Computed values

[DFT-PBEsol] CoNi5Mg2C2 [I4/mmm]: ΔE_mix vs. Pm-3m Co3MgC and Pm-3m Ni3MgC = 0.015 meV atom⁻¹, ν (Hill average) = 0.333, polycrystalline longitudinal sound velocity = 6.643 km/s, shear sound speed (polycrystalline) = 3.321 km/s, Debye characteristic temperature from elastic data = 503.7 K